- Ni-Ta-Nb-W compound NiTaNb2W4 [C2/m]: PET-OMat-S (machine-learned potential) (remark: without LO-TO splitting) highest zone-center phonon frequency 279 cm⁻¹
- sodium calcium indium fluoride (NaCaInF6) [P3]: PET-MAD-S 1.6 (machine-learned potential) (remark: without LO-TO splitting) highest zone-center phonon frequency 446 cm⁻¹
- CsRbK2Cl4 [P2/m]: PET-MAD-S 1.6 (machine-learned potential) (remark: without LO-TO splitting) highest zone-center phonon frequency 153 cm⁻¹
- CdHg3STe3 [Pmm2]: PET-OMAD-S (machine-learned potential) (remark: without LO-TO splitting) highest zone-center phonon frequency 227 cm⁻¹